In on the Al site in Al$_4$Ti$_2$Hf (space group I4/mmm) (1 in every 16 substituted) was studied in DFT (PBEsol), where its ΔE$_{sub}$ equals 0.5 eV.